Calculated properties

Formula  Symmetry  System  Theory  Remark  Formation energy [eV]
B2 RhMn  -  v<sub>Rh</sub><sup>0</sup>, Rh-rich  r2SCAN  -  1.27
IrAg2Zn3  Cmmm  neutral Ag vacancy, site 2a at 0 0 0, Ag-rich  r2SCAN  -  0.40
Ti4Ni2O  Fd-3m  neutral Ti vacancy, site 48f at 0.44 0.12 0.12, Ti-rich  r2SCAN  -  2.71
GeTa<sub>2</sub>O<sub>6</sub>  Cc  v<sub>O</sub><sup>0</sup>, site 4a at 0.06 0.08 0.3, O-rich  r2SCAN  -  5.45
tetradymite-type Bi<sub>2</sub>Te<sub>2</sub>Se  -  v<sub>Se</sub><sup>0</sup>, Se-rich  r²SCAN+rVV10  -  2.36
Ga<sub>2</sub>Mn<sub>2</sub>Si  P-3m1  v<sub>Ga</sub><sup>0</sup>, Ga-rich  r2SCAN  ends as Mn on Ga's site beside a vacancy of Mn  1.07
MnLa<sub>6</sub>Ge<sub>2</sub>S<sub>14</sub>  P3  v<sub>Ge</sub><sup>0</sup>, site 1b at 1/3 2/3 0.58, Ge-rich  r2SCAN  -  3.66
PdVTi<sub>4</sub>  C2/m  Va<sub>V</sub><sup>0</sup>, V-rich  r2SCAN  -  1.66